Calculated properties

Task: estimate the mBJ result for rhombohedral tetraaluminium tricarbide (shear strain of +3.6% between the [11̄00] and [112̄0] directions).
Answer: average electron effective mass 0.36 m0

Q: What does rev-vdW-DF2 give for ZrTiTe4 in P2/m (-2% uniaxial strain along [001])?
A: The strain energy Es is 2.685 meV/atom and the stress along the uniaxial loading direction (positive for tension) is -1.478 GPa.

Q: What does HSE06+D3(BJ) give for hafnium triselenide in #11 (under biaxial strain of -2% in the (001) plane)?
A: The calculated bandgap energy is 0.63 eV.
When unstrained HfSe3 (ZrSe3 type, P21/m) is measured, the optical gap is 1.02 eV (diffuse reflectance spectroscopy).

Task: estimate the r²SCAN result for Al₆IrRhW₄ in #164.
Answer: average DOS within approximately ±0.4 eV of the Fermi level 0.387 states/eV per atom

Task: estimate the r²SCAN result for SbOCl in P4/nmm.
Answer: calculated lowest direct band-gap energy E_dir 3.042 eV

Task: estimate the r²SCAN result for C₄GaHgN₄S₄ in #82.
Answer: atomic volume 21.4 Å³ per atom

Task: estimate the HSE result for AsMg₂P₇ in #1.
Answer: unit cell dimension a 5.127 Å, length of lattice vector b 5.194 Å, c lattice constant 7.588 Å, D_calc 2.828 g cm⁻³, average nearest-neighbour interatomic distance 2.274 Å and d_min(Mg–first shell) 2.594 Å

Task: estimate the DFT-LDA result for SrMnCl4 in P2/m (on the lattice of CaMnCl4).
Answer: calculated bandgap energy 1.28 eV

Task: estimate the DSH result for C₁₀H₁₂As₂O₄ in #2.
Answer: calculated bandgap energy 6.50 eV

Q: What does r²SCAN give for Ni₅Ta in #189?
A: The D_calc is 11.40 g cm⁻³, the average nearest-neighbour interatomic distance is 2.490 Å, the unit cell dimension a is 4.435 Å, the c lattice constant is 4.058 Å and the mean bond length between the Ni site and its 12 nearest neighbours is 2.531 Å.

Q: What does N12 give for As₃Ga₇N₂P₂ in #8 (remark: doubtful: it includes the strain energy of another functional's geometry)?
A: The formation enthalpy is -0.22 eV per atom.

Q: What does HSE06+D3(BJ) give for C₁₈H₁₀S₂ in #14?
A: The formation enthalpy is 0.01 eV per atom.

Task: estimate the HSE result for NbNi in #51 (uniaxial [001] strain of +2.4%).
Answer: calculated bandgap energy 0.00 eV

Q: What does rev-vdW-DF2 give for F₂HfO₆P₂ in #164?
A: The atomic volume is 13.6 Å³ per atom.

Task: estimate the r²SCAN result for Ba₂GeMg₆Si₂ in #8.
Answer: D_calc 3.190 g cm⁻³, average nearest-neighbour interatomic distance 2.872 Å, unit cell dimension a 16.93 Å, length of lattice vector b 9.219 Å, c lattice constant 8.464 Å and β (conventional cell) 120.0 deg

Q: What does PET-OMat-S (machine-learned potential) give for Bi₅InZr₃ in #191 (remark: without LO-TO splitting)?
A: The highest phonon wavenumber at q = 0 (without LO–TO splitting) is 207 cm⁻¹.

Task: estimate the AM05 result for NbMoRuCo in F-43m.
Answer: magnetization M 0.16 μB per atom

Task: estimate the r²SCANh result for GaN₄Sc₂Y in #1 (P1 ordering, 54% unlike pairs) (remark: doubtful: it includes the strain energy of another functional's geometry).
Answer: ΔE relative to the Cm ordered structure (54% unlike pairs) 18.93 meV/atom

Task: estimate the DFT-LDA result for InAlPAs in P3m1 (-3% uniaxial strain along [1-100]).
Answer: calculated lowest direct band-gap energy E_dir 0.625 eV

Q: What does r²SCAN give for AsCoPt in #129?
A: The D_calc is 13.22 g cm⁻³, the average nearest-neighbour interatomic distance is 2.345 Å, the unit cell dimension a is 3.723 Å, the c lattice constant is 5.961 Å and the mean distance between the Pt site and its first-shell neighbors is 2.407 Å.

Q: What does r²SCAN give for Ag₂AlAuSc₄ in #166 (lattice fixed to that of Sc₄AuAg₂In)?
A: The stiffness matrix element C33 is 154.2 GPa, the stiffness matrix element C44 is 31.18 GPa, the VRH Poisson's ratio is 0.317, the isotropic aggregate VP is 4.457 km/s, the isotropic aggregate VS is 2.307 km/s and the Debye characteristic temperature from elastic data is 281.5 K.

Task: estimate the r²SCANh result for MgO₈P₄ in #2.
Answer: calculated bandgap energy 1.66 eV

Task: estimate the r²SCAN result for MnNi₂Pt in #47 (remark: doubtful).
Answer: atomic volume 12.7 Å³ per atom

Q: What does r²SCAN give for CrMn₈W₃ in #156?
A: The atomic volume is 11.9 Å³ per atom.